Calculated properties

Formula; Symmetry; Case; Functional; Remark; ΔM_tot per vacancy [Bohr magnetons]
Cd5Se4S; P3m1; neutral Se vacancy; r2SCAN+rVV10; -; 0.00
α-Bi2Se3; -; neutral V_Se; DFT-r2SCAN; -; 0.00
LiCaN; Pnma; neutral N vacancy; DFT-r2SCAN; unsure; 0.00
monoclinic TiHf5N6; #12; neutral V_N; DFT-r2SCAN; -; 0.00